## Ru substituting for Al at the Σ3 (112)[1-10] symmetric tilt grain boundary in L12 Al3Sc, 0.61 solute atoms per nm²
r2SCAN meta-GGA results
remark: not checked against measurements
segregation energy from the same sort of site in bulk Al3Sc (negative if bound) at the most stable site: -0.21 eV